CaMgSnAs2 (Cmc21, no. 36) / HSE / calculated smallest direct gap 1.36 eV / calculated fundamental gap including spin–orbit effects 1.24 eV / calculated direct band gap with SOC 1.34 eV
Ag2CdZn3Ga2S8 (P1, no. 1) / HSE / calculated smallest direct gap 2.67 eV / calculated fundamental gap including spin–orbit effects 2.66 eV